Computed values

compound, symmetry, method, result
Ca7CrTa32O88, "C2, monoclinic", r2SCAN, volume 13 Å3/atom
low-pressure Mg3BN3, -, QSGW, smallest direct gap from quasiparticle self-consistent GW 4.35 eV